At the HSE06-D3(BJ) on r2SCAN+rVV10 geometries level, a bilayer of PtSSe (S-Pt-Se from the bottom) in AbC BaC stacking (stacking listed bottom to top, anions in uppercase) (remark: not checked against measurements) shows an electrostatic potential step (vacuum above minus below) of 1295.9 mV. According to r2SCAN-D4//ωB97X-D3(BJ), the post-reaction complex of the gas-phase protolysis RuF5 + H2O2 → Ru(OOH)F4 + HF (multiplicity = 4) (remark: not checked against measurements) has an enthalpy at 298 K relative to the separated reactants of -109.4 kJ/mol. At the LDA level, perovskite SrTiO3 with 4 Ca for Sr and 4 Hf for Ti in 8 formula units (one quasi-random cell, stress-free) (remark: not checked against measurements; the perovskite cell's tilts and polarity may come from its cation order) shows an energy relative to 0.5 perovskite SrTiO3 + 0.5 perovskite CaHfO3 of 150.0 meV per formula unit. At the r2SCAN on HSE06 geometries level, Ca on Al's site next to Ca on Al's site in wurtzite AlN in P63mc (charge -1, spin 1/2, about Cs symmetry, nucleus: Al with 4 N at 1.84 to 1.89 Å, 1.84 Å from the atom with the most spin, mean of 2 alike) shows a quadrupole coupling eQVzz/h of ²⁷Al of 3.99 MHz and a net spin on the atom (in its Voronoi cell) of -0.004 electrons. At the ωB97X-D3(BJ) level, the gas-phase protolysis Ir(EtCp)(CO)2 + HI → IrI(CO)2 + EtCpH (EtCpH: 1-ethylcyclopentadiene) shows a reaction entropy at 298 K and 1 bar of 48.2 J/(mol K) and a zero-point contribution to the reaction enthalpy of 9.5 kJ/mol. According to rev-vdW-DF2, NO adsorbed on CH3-precovered Ru(0001) with 5.9 CH3 per nm² (slab cell with a surface area of 1.02 nm²) (remark: this method missed its lab check on clean surfaces) has an adsorption energy (negative if bound) of -2.85 eV and a change in adsorption energy from the clean surface (positive if weaker) of 0.02 eV. At the PBEsol on HSE06 geometries level, a defect pair of substitutional Be and substitutional Sn (Be(C)–Sn(C)) in C in Fd-3m, no. 227 (charge +1, spin 1/2, about Cs symmetry, nucleus: C with 4 C at 1.53 to 1.55 Å, 2.36 Å from the atom with the most spin, mean of 2 alike) shows an isotropic ¹³C hyperfine coupling a of 6.43 MHz, an axial ¹³C hyperfine coupling b (A∥ = a + 2b) of 2.34 MHz and a net spin on the atom (in its Voronoi cell) of 0.016 electrons. According to HSE06 on r2SCAN geometries, Sr_i in amorphous AlN (net charge +2, Fermi energy at midgap, cell average over ground-state sites) (remark: not checked against measurements; a learned potential made the glass; the glass settled further in some cells) has a solution energy (against a free Sr atom) of -1.71 eV. According to r2SCAN, Ni_i in amorphous As2Se3 (net charge +1, mean of per-cell minimum-energy sites) (remark: this method missed its lab check; a learned potential made the glass; the guest binds to a flaw of the glass in some cells) has a distance from Ni to its nearest atom of 2.33 Å. According to r2SCAN+rVV10 on rev-vdW-DF2 geometries, an ordered monolayer of the thiol C4H10S (R-SH → RS* + ½ H2, R = butyl) on clean β-Mo2N (001) surface (3.69 × 10¹⁴ molecules/cm², 2 per cell) (remark: not checked against measurements; r2SCAN+rVV10's magnetism here may be an artefact) has a work function of the uncoated surface of 3.80 eV. According to ωB97M-V/C-PCM//B3LYP-D4, the aqueous cleavage of the Si-N bond of Si(NHSiH3)F2-NHSiH3 (a cluster model of silicon nitride) by F⁻ with NH4⁺ (3 further explicit waters, etchant at 1 mol/L, its parts already together, an alternative to the lowest path found, associative path) (remark: this method missed its lab check; ωB97M-V's Si-N barriers are far below those from measured etch rates) has a Gibbs energy barrier at 25 °C (largest rise from the reactants or any minimum reached first) of 59.6 kJ/mol. According to r2SCAN, an O atom (neighbours Zn at 1.90 Å (which has 4 O), In at 2.07 Å (4 O), In at 2.10 Å (6 O); 3.11 Å from the defect) at an O vacancy holding two H (charge 0; as two H on metals; the missing O was bonded to 3 In and 1 Zn; nearest metals In at 2.0 Å, In at 2.1 Å, In at 2.4 Å, Zn at 2.7 Å and In at 3.3 Å) in amorphous In-Zn oxide (In:Zn = 2:1) (remark: not checked against measurements; a learned potential made the glass; with the core hole its sign may differ) has an initial-state O 1s binding-energy shift (relative to its element's mean in the defect-free film) of -0.42 eV and an initial-state O 1s binding-energy shift (relative to the same atom without the defect) of -0.56 eV. According to r2SCAN molecular dynamics, one impact of a neutral 50 eV Ar atom on rearranged form of amorphous SiO2 with F (incident at 30° from the normal, on a line that passes 1.22 Å from F at the top and 0.88 Å from O 3.1 Å below the top, slab at 0 K) (remark: one trajectory, not a mean; a learned potential made the glass) has a greatest recoil energy of any of the slab's F atoms of 3.65 eV. According to r2SCAN, germanium at the coincidence-lattice interface of copper (111) with the nitrogen-terminated (0001) face of WC-type TaN (solute coverage 1 atom per 0.66 nm², 4:3 coincidence cell, 30° rotation, TaN strained -0.6% and -0.6%) (remark: this method missed its lab check; an idealized interface, with no sites tried inside the TaN; the fracture surfaces are metastable) has a Rice-Wang change in the work of separation per solute atom (negative if embrittling) (solute on the Cu fracture surface) of -0.80 eV and a change in the work of separation per area (solute on the Cu fracture surface) of -0.19 J/m². At the r2SCAN level, a Zn atom (bonded to 4 O; 3.67 Å from the defect) at an O vacancy with one H 3.8 Å away (charge -1; as H on metal; the missing O was bonded to 2 Ga and 1 Zn; the metals nearest to the vacant site are Zn at 1.7 Å, Ga at 1.8 Å, Zn at 2.1 Å, Zn at 2.4 Å and Zn at 2.8 Å) in amorphous ternary oxide containing gallium and zinc in a mole ratio of 1 to 2 (remark: not checked against measurements; a learned potential made the glass; metals trap two of the electrons, and in HSE06 such forms are almost never as stable as charge +1; without the cell's charged background, about 0.2 eV higher per unit of positive charge; with the core hole its sign may differ) shows an initial-state Zn 1s binding-energy shift (relative to its element's mean in the defect-free film) of 0.04 eV and an initial-state Zn 1s binding-energy shift (relative to the same atom without the defect) of -0.11 eV. At the HSE06 level, F on S's site in free-standing monolayer WS2 (2H) under 4% biaxial tension (remark: such values missed their lab check) shows a transition level above valence band (+1/0) of 0.48 eV, a transition level below conduction band (+1/0) of 0.90 eV and a transition level relative to the vacuum level (+1/0) of -5.41 eV. According to r2SCAN, a Ga dangling bond (backed by three N) near the interface of Al2O3 on Al0.25Ga0.75N(0001) (0.9 Å into the Al0.25Ga0.75N from interface 1, the Ga face, (0001), of Al0.25Ga0.75N against Al2O3, total charge 0, reaction: among the atoms of Ga-F + H2O, a step that breaks Ga-F, O-Al, Al-F and O-H and forms O-H, Al-O and Al-F) (remark: one path at one site in one model; not checked against measurements) has an energy of the final state relative to the neutral passivated site alone and H2O in the gas of 0.23 eV. According to rev-vdW-DF2, solid La2(C5H4Me)4(OiPr)2 (molecular crystal, space group P21/c, Z = 2 in the primitive cell, hypothetical structure based on the Y analogue) has a density of 1.566 g/cm³ and a lattice constant along the unique axis of 12.558 Å. According to HSE06, a defect pair of an As atom occupying a Si lattice site and a B atom occupying a C lattice site (As(Si)–B(C)) in 4H-SiC in P63mc, no. 186 (4H polytype, charge +1, spin 1/2, on the quasi-cubic site of C and the quasi-cubic site of Si, about C1 symmetry, nucleus: Si with 4 C at 1.88 to 1.91 Å, 4.77 Å from the atom with the most spin) (remark: probably depends on the cell's size; rough, as it's sensitive to the k-mesh; the isotropic part lacks core polarization) has an isotropic ²⁹Si hyperfine coupling a of 11.6 MHz and an axial ²⁹Si hyperfine coupling b (A∥ = a + 2b) of -3.58 MHz. According to LAK on r2SCAN geometries, an In atom (bonded to 5 O; 3.88 Å from the defect) at an O vacancy holding two H (charge +2; as one H on metal and a hydroxyl; the missing O was bonded to 1 Ga and 2 Zn; nearest metals Ga at 1.9 Å, Zn at 2.0 Å, Zn at 2.5 Å, Ga at 3.3 Å and Zn at 3.4 Å) in amorphous mixed oxide of indium, gallium and zinc in the atomic proportions 1:1:2 (remark: such values missed their lab check, which had only other elements; a learned potential made the glass) has a quadrupole coupling C_Q of ¹¹⁵In of 138 MHz. At the r2SCAN level, interstitial H in amorphous In2O3 (in cells of 150 atoms) (in charge state +1, bonded as H–O(In)3 with O–In distances 2.20, 2.21, 2.33 Å, next O 1.8 Å from H) (remark: a learned potential made the glass; this method's wavenumbers just missed their lab check) shows a harmonic O-H stretch wavenumber of 3393 cm-1, a O-H bond length of 0.979 Å and a Bader charge of H of 0.59 e. According to HSE06 ΔSCF on r2SCAN geometries, a Zn atom (with a share of the trapped electrons; neighbours O at 2.08, 2.11 and 2.17 Å; nearest metal Zn at 2.60 Å; 1.56 Å from the defect) at an O vacancy (charge 0; the missing O was bonded to 4 Zn; nearest metals Zn at 1.6 Å, Zn at 1.6 Å, Zn at 1.7 Å, Zn at 2.1 Å and Ga at 3.5 Å) in amorphous mixed oxide of indium, gallium and zinc in the atomic proportions 5:1:6 (remark: not checked against measurements; a learned potential made the glass) has a core-level Zn 2p binding-energy shift (relative to its element's mean in the defect-free film) of 0.54 eV. According to r2SCAN on r2SCAN+rVV10 geometries, a Si atom (in SiH; bonded to H, and to 3 W of the surface) of the adsorbed product of the step SiH3(NiPr2) → SiH3* + NiPr2* on clean W(110) (coverage 0.88 × 10¹⁴ cm⁻²) (remark: the product may have lower forms) has a Bader charge of Si (ground state) of 1.01 e, a Bader charge of Si (with the core hole, counting its charge) of 0.09 e and an adsorbate's gain of Bader electrons with the core hole (which overstates the charge transfer) of 1.60. According to PBE0-D3(BJ)//ωB97X-D3(BJ), PtF6 + H2O2 → Pt(OOH)F5 + HF (gas-phase protonolysis) (remark: the same calculation in ωB97M-V missed its lab check on transition metals' reaction enthalpies; a species has a lower, rearranged form; strong spin-orbit coupling is left out) has a reaction enthalpy at 298 K of -171.6 kJ/mol.